Crystal & System & Functional & Remark & Result \\
\hline
clean silicon (001) 2×1 surface with one carbon atom just beneath the site & reaction BH3(g) → BH2* + H* (dissociative adsorption) at the two atoms of one dimer (bare Si and bare Si), surface cell area 2.36 nm² & transition-state theory on r2SCAN+rVV10 & this method missed its lab check on barriers & log10 of the rate coefficient in s⁻¹ for crossing the barrier out of the adsorbed state at 400 °C 11.9; log10 of the rate coefficient in s⁻¹ for crossing the barrier out of the adsorbed state at 600 °C 12.1; log10 of the rate coefficient in s⁻¹ for crossing the barrier out of the adsorbed state at 800 °C 12.2; log10 of the rate coefficient in s⁻¹ for crossing the barrier out of the adsorbed state at 1000 °C 12.3 \\
CHF$_{2}$⁺ formation from gas-phase CHF$_{3}$ (e⁻ + CHF$_{3}$ → CHF$_{2}$⁺ + F + 2e⁻) & - & B2GP-PLYP-D3(BJ)//ωB97X-D3(BJ) & this method's mean absolute error is over its lab check's limit & 0 K thermochemical threshold energy 14.02 eV \\